Calculated properties

4H-SiC, ruthenium interstitial defect (Ru_i), spin state with total moment 1 μB for defect charge +1 and 0 μB for defect charge 0, metastable form of the defect at charge +1
functional: HISS
remark: one charge is never the lowest (negative U); such barriers missed their lab check, and real ones can be far lower
classical capture barrier from the configuration-coordinate curves (electron capture at charge +1): 0.77 eV
Marcus capture barrier (electron capture at charge +1): 0.88 eV
Marcus capture barrier (hole capture at charge 0): 0.97 eV

ZnInGaO4 (R3m), germanium at the zinc position (GeZn), ordered model, q = +2, n_def = 1×10²⁰ cm⁻³, T = 300 K, BTE-RTA without phonon-carrier scattering
functional: r²SCAN + T-matrix and Boltzmann transport
remark: this method missed its lab check on dopants that give free carriers; the defect's scattering is probably a little low; the real, disordered material conducts heat much less well
phonon mean free path (below which 50% of the heat is carried): 200 nm

amorphous indium gallium oxide with an atomic In:Ga ratio of 2:1, O atom (of those within 4 Å) whose 1s level changes most at an O vacancy (charge +2)
functional: HSE06 on r²SCAN geometries
remark: such values missed their lab check; a learned potential made the glass; some sites aren't minima in HSE06; some sites include a lasting rearrangement of the glass
size of the quadrupole coupling C_Q of ¹⁷O (mean over 35 sites): 4.38 MHz
size of the quadrupole coupling C_Q of ¹⁷O (lowest of 35 sites): 1.74 MHz
size of the quadrupole coupling C_Q of ¹⁷O (highest of 35 sites): 6.36 MHz
scatter (1σ) of the size of the quadrupole coupling C_Q of ¹⁷O (over 35 sites): 1.41 MHz
size of the quadrupole coupling C_Q of ¹⁷O (mean over the 11 sites where it's bonded to 2 In and 1 Ga): 5.06 MHz
size of the quadrupole coupling C_Q of ¹⁷O (mean over the 7 sites where it's bonded to 2 In and 2 Ga): 2.89 MHz

the reaction Al(CH3CH(CH2)CH3)Cl2* → Al(CH3CH(CH2)CH3)Cl* + Cl* on Al-terminated NiAl(100)
functional: rev-vdW-DF2
remark: this method puts whole depositions too far uphill
reaction energy (each species adsorbed separately): 0.03 eV

TS2 (aqueous In–P cleavage by OH⁻, In(OH)2(H2O)-PH2 cluster model of InP), 2 further explicit waters, etchant at 1 mol/L, hydrolysis; at this point: H transfer
functional: ωB97M-V/SMD//B3LYP-D4
In-P Wiberg bond order (bond to the leaving group): 0.03
intrinsic atomic orbital charge on the central In: 1.56 e
intrinsic atomic orbital charge on the leaving P: -0.46 e

α-cristobalite SiO2(101) with 4.9 single silanols per nm², Al atom (in a molecule with no bond to the surface; bonded to 3 H and N) of intact adsorbed AlH3(NMe3), coverage 0.61 per nm²
functional: PBEsol ΔSCF on r²SCAN+rVV10 geometries
remark: its lab check passed, but had no case like this; its calibration, in a metal, may not carry over
core-level Al 2p3/2 binding energy (from the vacuum level of the adsorbate-free surface, calibrated to one measured line): 79.23 eV

amorphous In-Ga-Zn oxide (In:Ga:Zn = 2:1:1), O atom (neighbours Ga at 1.85 Å (which has 4 O), Zn at 1.99 Å (4 O), In at 2.07 Å (4 O); 2.1 Å from the defect) at an O vacancy (charge +2; the missing O was bonded to 2 In and 1 Zn; nearest metals In at 2.5 Å, In at 2.5 Å, Zn at 2.6 Å, Ga at 2.7 Å and Ga at 3.4 Å)
functional: r²SCAN with a full core hole
remark: such values missed their lab check; a learned potential made the glass
shift of the onset of the O K-edge absorption (relative to the same atom without the defect): 0.16 eV
shift of the centroid of the O K-edge absorption (relative to the same atom without the defect): 0.46 eV

perovskite SrTiO3 with 4 Ba for Sr in 8 formula units, one quasi-random cell, (110) film at 0% biaxial strain, space group Cc, pseudocubic axes a ≤ b
functional: r²SCAN+rVV10
remark: not checked against measurements; for one orientation of the dopants; the cell is polar, so this may be a frozen ferroelectric's response; omits the quantum motion that keeps real SrTiO3 non-polar; includes local shifts around the defects
ionic polarization from formal charges: 18.2 μC/cm²

(111) face of bare aluminum, ordered monolayer of the thiol C12H23F3S (R-SH → RS* + ½ H2, R = 12,12,12-trifluorododecyl), 2-molecule cell, 4.15 molecules/nm²
functional: rev-vdW-DF2
number of gauche bonds in the tails: 0 per cell
mean number of bonds to the surface: 2 per molecule
mean bond length from the molecule's S to the surface's Al: 2.47 Å

gaseous IrF3Cl, name: chlorotrifluoroiridium
functional: binary-encounter-Bethe (BEB) theory on Hartree-Fock orbitals with an ωB97M-V threshold
remark: not checked against measurements
total electron-impact ionization cross section at 15 eV: 0.236 Å²

wurtzite AlN (P63mc), tantalum at the aluminum position (TaAl), 1 × 10²⁰ cm⁻³ defects in the +1 charge state, 1 unpaired electron each, excluding scattering by free carriers
functional: HSE06 (partly with r²SCAN force constants) + T-matrix and Boltzmann transport
remark: the same calculation in r2SCAN missed its lab check on dopants that give free carriers; the defect's scattering is probably a little low; leaves out scattering by the defect's spin or reorientation; from a small supercell, whose images affect the defect strongly; the force constants are rough
mean phonon-defect scattering rate from the force-constant change alone (2 THz): 1.4 ns⁻¹
mean phonon-defect scattering rate from the force-constant change alone (3 THz): 10 ns⁻¹
mean phonon-defect scattering rate from the force-constant change alone (4 THz): 77 ns⁻¹
mean phonon-defect scattering rate from the force-constant change alone (6 THz): 140 ns⁻¹
mean phonon-defect scattering rate from the force-constant change alone (8 THz): 83 ns⁻¹
mean phonon-defect scattering rate from the force-constant change alone (12 THz): 64 ns⁻¹

oxidation of the Si–H bond in SiH3-H by ClO⁻ in water, explicit solvation by 3 extra waters, 1 molar etchant, oxidation in more than one elementary step
functional: r²SCAN-D4/SMD//B3LYP-D4
remark: this method missed its lab check; no saddle was found, so a constrained structure stands in for it
Gibbs energy of the first transition state relative to the separated reactants (Si-O forms, 25 °C): 58.7 kJ/mol

β-Si3N4 (P63/m), hafnium–silicon complex (HfSi–SiN), charge -2, spin 1/2, on the N site with 3 Si at a mean 1.74 Å, about C1 symmetry, nucleus: Si with 4 N at 1.70 to 1.75 Å, 5.11 Å from the atom with the most spin
functional: DD-PBE0 on HSE06 geometries
remark: the isotropic part lacks core polarization
isotropic ²⁹Si hyperfine coupling a: -6.10 MHz
axial ²⁹Si hyperfine coupling b (A∥ = a + 2b): -1.02 MHz

the third transition state in the aqueous cleavage of the Si-N bond of SiF3-N(SiH3)2 (a cluster model of silicon nitride) by HF2⁻, 1 further explicit water, etchant at 1 mol/L, associative path; at this point: Si-N breaks
functional: ωB97M-V/SMD//B3LYP-D4
Si-N Wiberg bond order (bond to the leaving group): 0.08
intrinsic atomic orbital charge on the central Si: 2.03 e
intrinsic atomic orbital charge on the leaving N: -1.16 e

Si0.5Ge0.5(100)-p(2×2) (clean, asymmetric-dimer model), S atom (bonded to 2 H, and to Si of the surface) of intact adsorbed H2S, θ = 0.82 nm⁻²
functional: PBEsol ΔSCF on r²SCAN+rVV10 geometries
remark: its lab check passed, but had no case like this; one random arrangement of the alloy; at best metastable, as a reacted form is lower
core-level S 2p3/2 binding energy (from the vacuum level of the adsorbate-free surface, calibrated to one measured line): 169.14 eV

bare monoclinic HfO2(-111), band of the rock of CH3 bonded to Si (the highest in wavenumber of 3 such; 3 modes per cell) at the reacting site after the step SiMe3Cl → SiMe3* + Cl*, 1.3 nm² cell
functional: r²SCAN+rVV10
remark: such values missed their lab check in r2SCAN+rVV10; the product may have lower forms
harmonic wavenumber (intensity-weighted mean): 855 cm-1
harmonic wavenumber with D in place of H: 735 cm-1

isolated Cr adatom on the clean p(2×2) buckled-dimer Si(100) surface
functional: transition-state theory on PBEsol with r²SCAN+rVV10's prefactor
remark: the same calculation in r2SCAN+rVV10 missed its lab check on barriers; the adatom is metastable, as it's lower once it enters or rearranges the surface; probably depends on the cell's size
rate per path of hopping in the easiest direction (25 °C): 99 s⁻¹
rate per path of hopping in the easiest direction (100 °C): 13000 s⁻¹
rate per path of hopping in the easiest direction (250 °C): 3.2e+06 s⁻¹
rate per path of hopping in the easiest direction (400 °C): 6.9e+07 s⁻¹

rhombohedral BaTiO3 (R3m), ruthenium at the titanium position (RuTi)
functional: r2SCAN meta-GGA
remark: the spin is unsure
unpaired electrons (charge +4): 0.0
unpaired electrons (charge +3): 1
unpaired electrons (charge +2): 2
unpaired electrons (charge +1): 3
unpaired electrons (charge 0): 2
unpaired electrons (charge -1): 1

freestanding HfO2 membrane with (100) faces and 6 cation layers, derived from the polar oIII polymorph (Pca2_1), polar c direction, nothing adsorbed, each 51 Å² 1×2 cell with 1 O vacancy and 1 Mg in place of Hf, Mg in the top cation plane
functional: r²SCAN+rVV10
remark: not checked against measurements; the doped film is only metastable
mean change on doping in the bond vectors of cation layer 1 (counted from the face near the dopants): 0.56 Å
mean change on doping in the bond vectors of cation layer 2 (counted from the face near the dopants): 0.13 Å
mean change on doping in the bond vectors of cation layer 3 (counted from the face near the dopants): 0.03 Å
mean change on doping in the bond vectors of cation layer 4 (counted from the face near the dopants): 0.01 Å
mean change on doping in the bond vectors of cation layer 5 (counted from the face near the dopants): 0.01 Å
mean change on doping in the bond vectors of cation layer 6 (counted from the face near the dopants): 0.00 Å

the aqueous oxidation of the Si-H bond of SiH2(NH2)-H (a cluster model of hydrogen-rich nitride or polysilazane) by H2O2, 3 further explicit waters, etchant at 1 mol/L, multistep oxidation
functional: LC-ωPBE-D3(BJ)/SMD//B3LYP-D4
remark: this method missed its lab check
Gibbs energy of the reactant complex relative to the separated reactants (25 °C): 17.1 kJ/mol
Gibbs energy of the intermediate relative to the separated reactants (adduct, 25 °C): -20.6 kJ/mol
Gibbs energy of the second transition state relative to the separated reactants (H-O forms, Si-H breaks and O-O breaks, 25 °C): 95.2 kJ/mol
Gibbs energy of the product complex relative to the separated reactants (25 °C): -449.7 kJ/mol

amorphous In-Ga-Zn-O (In:Ga:Zn = 1:2:1), O atom (bonded to 1 In and 2 Ga; 3.59 Å from the defect) at an O vacancy (charge +2; the missing O was bonded to 1 In, 1 Ga and 1 Zn; nearest metals Zn at 2.4 Å, Ga at 2.8 Å, In at 2.9 Å, Ga at 3.1 Å and Ga at 3.2 Å)
functional: HSE06 on r²SCAN geometries
remark: such values missed their lab check; a learned potential made the glass; the sign means little, as η is near 1
quadrupole coupling C_Q of ¹⁷O: -3.99 MHz

SiH3CH3* → SiH2CH3* + H* step on Si-terminated t-MoSi2(112) at a N(CH3)2 precoverage of 4.0 nm⁻², slab area 1.24 × 10⁻¹⁴ cm² per cell
functional: r²SCAN+rVV10//rev-vdW-DF2
remark: not checked against measurements
reaction energy (each species adsorbed separately): -0.42 eV

substitutional Fe on the Mo site next to Se vacancy in freestanding 2H-MoSe2 monolayer
functional: rev-vdW-DF2
remark: its spin or shape changed in this method; not checked against measurements
formation energy when neutral (from bcc Fe, bcc Mo and solid Se): 4.18 eV

RhOCp adsorbed on Rh(100)
functional: rev-vdW-DF2
remark: this method missed its lab check; a bond is so stretched that an adsorbate may be little more than its pieces
formation energy (against Rh(s), CH4(g), H2O(g) and H2(g)): 4.60 eV